Computed values

At the ωB97M-V//r2SCAN+rVV10 level, a full inhibitor layer of butanethiol (bound by BuSH + F* → C4H9S* + HF) on amorphous HfO2 with a surface F density of 6.7 nm⁻² (lateral cell area 1.19 nm², 4.2 molecules per square nanometre) (remark: r2SCAN+rVV10 missed its lab check on layers' densities and losses; one patch of a glass that a learned potential made; sensitive to the site; the full layer is unfavourable at 200 °C and 100 Pa; the slab has a lower form; this layer may not form) shows a mean reaction energy per molecule of 0.30 eV and a reaction energy of putting back the most weakly held molecule of 0.58 eV.
According to ωB97M-V//r2SCAN+rVV10, the reaction H2(g) + Cl* → H* + HCl(g) (exchange with a surface group; the two bonds swap partners) at a surface Si atom on chlorine-passivated silicon (001) surface with 2×1 periodicity (2.36 nm² slab cell) (remark: not checked against measurements) has an adsorption energy before reaction (negative if bound) of -0.04 eV, a reaction energy (from the separated reactants to the separated products) of 0.73 eV, a reaction energy (from the separated reactants to the adsorbed products, before desorption) of 0.60 eV and a desorption energy of the gaseous product of 0.13 eV.
According to r2SCAN, zinc blende Al0.75Sc0.25N with Ca on 4.17% of the cation sites and Zr on 4.17% of the cation sites (stress-free, one quasi-random Al32Sc12Zr2Ca2N48 cell) (remark: not checked against measurements) has a lattice constant a of 4.557 Å.
At the r2SCAN+rVV10 level, SiMe3(NMe2) adsorbed on TiN(111), with a full layer of NH in the places of the next N (coverage 1.08 per nm², intact) (remark: not checked against measurements; an idealized termination) shows an adsorption energy (negative if bound) of -0.66 eV.
At the r2SCAN+rVV10 level, the etch step *Al + *OH + HBr(g) → *Al-Br + H2O(g) (HBr turning OH into H2O) on OH/H2O-terminated AlN(0001) (3:1 ratio, all topmost Al sites occupied) (periodic slab with a lateral area of 1.00 nm²) (remark: not checked against measurements; a higher saddle may lie on the way; other bonds change too; the polar slab has an unscreened field; the saddle covers only a later part of the step; the saddle may be that of another motion; the surface is metastable, as it has a lower form) shows an activation barrier (from the start of the path) of 0.36 eV, a transition-state energy (relative to the separated reactants) of -0.50 eV and an overall barrier (largest rise from any state to a later one, desorption included) of 0.60 eV.
According to r2SCAN+rVV10, pseudomorphic V/W(110) (1-ML overlayer) has a work function of 4.52 eV, a shortest distance from the first layer to substrate W of 2.56 Å, a Bader charge per atom of the first layer of 0.31 e, a magnitude of the top layer's Hirshfeld spin moment per atom of 0.78 μB and a top layer's d-band centre relative to the Fermi level of 0.64 eV.
According to DD-PBE0 on HSE06 geometries, interstitial Au in beta-Si3N4 (P63/m) (charge 0, spin 1/2, about C3h symmetry, nucleus: Si with 4 N at 1.73 to 1.77 Å, 2.7 Å from the atom with the most spin, mean of 3 alike) (remark: the isotropic part lacks core polarization) has an isotropic ²⁹Si hyperfine coupling a of 3.34 MHz and an axial ²⁹Si hyperfine coupling b (A∥ = a + 2b) of -0.64 MHz.
According to r2SCAN, polar orthorhombic (Pca21) ZrO2 with Sr on 3.12% of the cation sites and compensating vacancies on 1.56% of the O sites ((001) film at -1% biaxial strain, one quasi-random Zr31SrO63 cell) (remark: not checked against measurements) has a mean static permittivity (at fixed strain) of 25.0, a static permittivity normal to the film (at fixed strain) of 27.8, a mean optical permittivity of 4.98, a static permittivity along the long axis a (at fixed strain) of 21.4, a static permittivity along b (at fixed strain) of 25.7 and a static permittivity along the polar axis c (at fixed strain) of 27.8.
At the r2SCAN+rVV10 level, the reaction MoO2Cl2 → MoO2Cl* + Cl* at a full inhibitor layer of trimethoxy(propyl)silane (bound by Si(nPr)(OMe)3 → SiC5H13O2* + CH2O* + ½ H2; 2.0 per nm²), less one molecule per cell, on bare Mo(110) (1.54 nm² cell) (remark: an unconfirmed saddle) shows a Bader charge of the reacting Cl atom at the transition state of -0.65 e.
According to ωB97M-V/SMD//B3LYP-D4 with no outer waters, [MoOCl2(OH)2(H2O)]⁻ in aqueous solution (distorted Oh, 2S+1 = 2) has a HOMO energy of -8.741 eV, a LUMO energy (may be a diffuse state) of -0.110 eV, a continuum solvation energy of -251.0 kJ/mol and a dipole moment (about the center of mass) of 5.51 D.
According to RPBE//rev-vdW-DF2, the reaction Cu(iPr-amd)* → Cu(CH3CH(CH3)NC(CH3)NC(CH3)CH3)* + H* on Cu(111) (iPr-amd: N,N'-diisopropylacetamidinate) (remark: this method puts whole depositions too far uphill) has a reaction energy (each species adsorbed separately) of -0.53 eV.
At the rev-vdW-DF2 on r2SCAN+rVV10 geometries level, the reaction Al-O + NH3 → Al-NH2 + H-O of one molecule with one Al-O bond in amorphous HfAl2O5 network (one typical bond, r = 1.82 Å, θ(Al–O–Al) = 98°/132° to it, nearest neighbors of attacked Al: 5 O, of leaving O: 3 Al) (remark: barely checked against measurements; a learned potential made the glass; other bonds change too; probably about 0.2 eV too low, to judge by coupled cluster on molecules; the search is unsure in glasses with a metal; includes the molecule's move from another atom, where it may react more easily; the attacked bond doesn't fully break) shows an activation barrier (from the molecule's lowest state beside the bond) of 1.50 eV.
At the HSE06 level, the Ta_i defect in germanium (Ge) (remark: a lower state may be missing; this method missed its lab check) shows a lowest stable charge of 0.00 e.
At the r2SCAN+rVV10 level, the reaction Ru(tmm)(CO)3 → Ru(tmm)(CO)2* + CO (Ru(tmm)(CO)3 = tricarbonyl(trimethylenemethane)ruthenium) on amorphous Al2O3 with a surface F density of 7.2 nm⁻² (lateral cell area: 1.11 nm²) (remark: not checked against measurements; one patch of a glass that a learned potential made; the slab has a lower form) shows a reaction energy (from the separated reactants to the adsorbed products) of 0.23 eV, a reaction energy (from the separated reactants to the separated products) of 0.47 eV and a desorption energy of the gaseous product of 0.23 eV.
According to r2SCAN with semicore states, a Ga atom (bonded to 4 O at 1.83 to 1.85 Å) in low-density amorphous structure of InGaZnO4 at 5.24 grams per cubic centimetre (quenched, defect-free, sample ID 6) (remark: such values missed their lab check; a learned potential made the glass) has a quadrupole coupling C_Q of ⁷¹Ga of -15.7 MHz.
According to ωB97X-D3(BJ), gaseous ZnH(SH) (name: hydrido(sulfanyl)zinc) has a harmonic wavenumber (mode 1 of 6 in ascending order) of 409 cm-1, a harmonic wavenumber (mode 2 of 6 in ascending order) of 426 cm-1, a harmonic wavenumber (mode 3 of 6 in ascending order) of 454 cm-1, a harmonic wavenumber (mode 4 of 6 in ascending order) of 648 cm-1, a harmonic wavenumber (mode 5 of 6 in ascending order) of 1969 cm-1 and a harmonic wavenumber (mode 6 of 6 in ascending order) of 2742 cm-1.
At the PBE0-D3(BJ)/SMD//B3LYP-D4 level, the aqueous oxidation of the Si-C bond of Si(OH)3-CH2SiH3 (a cluster model of SiC or SiCO) by H2O2 (3 further explicit waters, etchant at 1 mol/L, multistep oxidation) (remark: this method missed its lab check; the change with temperature is unreliable) shows a log10 of the Eyring rate per bond in s⁻¹ (80 °C, 1 mol/L of etchant) of -11.1.
According to rev-vdW-DF2 on r2SCAN+rVV10 geometries, the reaction Si-O + HF → Si-F + H-O of one molecule with one Si-O bond in organosilicate glass (SiCOH) with one methyl group to three Si (modelled as Si30C10O55H30) (lowest found in a search over such bonds) (remark: the same calculation in r2SCAN+rVV10 missed its lab check on reaction energies; the glass is a bond-switching model) has a reaction energy (from the free gas and the empty glass, negative if favourable) of -0.89 eV.
At the one-shot HSE06 on r2SCAN+rVV10 orbitals and geometries level, a free-standing rutile (P42/mnm) TiO2(100) slab with 5 cation layers (no adsorbates) (remark: not checked against measurements; one-shot gaps come out too wide in this compound; the k-mesh can miss a band edge) shows an electron affinity (mean of both faces) of 4.55 eV and a computed band gap (counting any surface states) of 4.08 eV.
According to HSE06, Ga-Ta co-doped m-Hf0.5Zr0.5O2 (P21/c), 12.5 cat% Ga and 12.5 cat% Ta (zero external stress, random alloy modelled by one Hf12Zr12Ga4Ta4O64 SQS) (remark: not checked against measurements) has a computed band gap (counting any defect levels) of 5.04 eV.
At the B2GP-PLYP-D3(BJ)//ωB97X-D3(BJ) level, the electron-induced loss of a singly charged iodine cation from gas-phase MnI(CO)2 leaving neutral Mn(CO)2 and 2 free electrons (remark: not checked against measurements; includes a large, rough spin-orbit shift; spin-contaminated) shows a thermochemical threshold energy at 0 K of 12.99 eV.
At the ωB97M-V/SMD//B3LYP-D4 with no outer waters level, the aqueous conversion of [In(C3H3O4)(H2O)5]²⁺ (octahedral, singlet, ligand bound by 1 carboxyl O, protonated at carboxyl O) to [In(C3H3O4)(H2O)4]²⁺ (octahedral, singlet, ligand bound by 2 carboxyl O, protonated at carboxyl O) (balanced by liquid water; ligand, in any protonation state: malonate) (remark: not checked against measurements) shows a standard Gibbs energy change at 25 °C of 10.3 kJ/mol.
At the CCSD(T)//PBE0-D3(BJ) level, the gas-phase reaction IrCp(CO)2 → Ir(CO)2 + Cp (remark: not checked against measurements; spin-orbit coupling is treated only roughly) shows a reaction enthalpy at 298 K of 401.3 kJ/mol.
At the B3LYP-D4/C-PCM level, the first transition state in the aqueous cleavage of the Si-Si bond of SiF-Si under the dimer of a nine-atom cage cut from Si(100) and capped with H (a cluster model of silicon) by F⁻ (3 further explicit waters, etchant at 1 mol/L, associative path; at this point: Si-F forms) shows a Si-Si distance (bond to the leaving group) of 2.409 Å, a magnitude of the imaginary frequency of 90 cm-1, a Si-F distance (forming bond) of 2.139 Å and an angle between the forming bond and the bond to the leaving group of 177 degrees.